* BaSrSc4S4Se4 (C222): vdW-DF3-opt1 (remark: doubtful: the cell and its end members may not have kept one structure) alloy formation enthalpy from the Cccm parent compounds BaSc₂S₂Se₂ and SrSc₂S₂Se₂ 0.956 meV atom⁻¹